Simulation summary

* TmB2C2 in P4/mbm: DFT-r2SCAN partial DOS of Tm 5d states at E_F per eV and Tm atom 0.45, partial DOS of B 2p states at E_F per eV and B atom 0.091, partial DOS of C 2p states at E_F per eV and C atom 0.062
* CaC2-type ytterbium dicarbide: DFT-r2SCAN absolute local spin moment on Yb including SOC 0.17 μB, total spin magnetic moment with spin-orbit coupling 0.16 μB per formula unit
* Li5NbO5 in C2/m: DFT-r2SCAN splitting of the top two valence bands 0.08 eV
* K2TiTeS2 in Cmcm: r2SCAN+rVV10 bulk-to-shear modulus ratio 1.79, longitudinal wave velocity 3.87 km s⁻¹, transverse wave speed c_T 2.19 km s⁻¹, Debye sound velocity v_D 2.44 km s⁻¹, Debye temperature 238 K, amorphous limit of the lattice thermal conductivity 0.50 W/m-K
* Fr2Te5 in C2/m: r2SCAN+rVV10 V/N 43.2 Å³/atom
* Y2NbRu2 in Immm: DFT-r2SCAN reflectance at 450 nm 57 %, reflectance at 550 nm 55 %, reflectance at 633 nm 58 %, reflectance at 650 nm 58 %
* Nb6RhSn in Pm-3: DFT-r2SCAN minimum Nb–Nb interatomic distance 2.53 Å, closest Nb–Rh contact distance 2.90 Å, closest Nb–Sn contact distance 2.94 Å
* InAl3N4 in Cm: GW (G0W0@r2SCAN) theoretical band gap 3.94 eV
* strontium metaborate (SrB2O4) in Pbcn: DFT-HSE06 theoretical E_g (direct) 6.94 eV, theoretical band gap with SOC 6.83 eV
* Sr6CdHf(BO3)6 in R-3: DFT-r2SCAN oxygen 2p occupation number per atom 5.1, normalized first moment of the occupied O 2p projected density of states about the VBM -2.38 eV
* Tl4Sb2S5 in Cm: r2SCAN+rVV10 V/N 28.2 Å³/atom
* TiV3Ge2C2 in P3m1: DFT-r2SCAN ⟨q_Bader⟩(Ti) 1.50 e, ⟨q_Bader⟩(V) 1.29 e, ⟨q_Bader⟩(Ge) -0.85 e, ⟨q_Bader⟩(C) -1.83 e